DFT results

Task: estimate the DD-PBE0 result for H_i defect in amorphous In-Ga-Zn oxide, cation ratio In:Ga:Zn = 2:1:1 (remark: a learned potential made the glass; leaves out levels buried in the valence band).
Answer: scatter (standard deviation) over sites of the occupied Kohn-Sham level of H, q = -1 0.23 eV

Task: estimate the HSE06 (relaxed in HSE06) result for H_i defect in amorphous In-Ga-Zn oxide, cation ratio In:Ga:Zn = 1:4:1 (remark: a learned potential made the glass; probably too shallow; leaves out levels buried in the valence band).
Answer: scatter (standard deviation) over sites of the occupied Kohn-Sham level of H, q = -1 0.25 eV

Task: estimate the HSE06 (relaxed in HSE06) result for interstitial H in amorphous In-Ga-Zn oxide (In:Ga:Zn = 4:2:3) (remark: a learned potential made the glass; probably too shallow; leaves out levels buried in the valence band).
Answer: scatter (standard deviation) over sites of the occupied Kohn-Sham level of H, q = -1 0.22 eV

Task: estimate the DD-PBE0 result for a-In-Zn-O (In:Zn = 1:1) containing an H_i defect (remark: a learned potential made the glass; leaves out levels buried in the valence band; some of its traps are shallow in r2SCAN, and may ionise in a larger cell).
Answer: scatter (standard deviation) over sites of the occupied Kohn-Sham level of H, q = -1 0.19 eV